Within rev-vdW-DF2, the dissociation of adsorbed HCO into adsorbed CO and H on the Al/Co-terminated CoAl(110) surface (remark: not checked against measurements) is found to have an energy of reaction with all species adsorbed separately of -1.13 eV.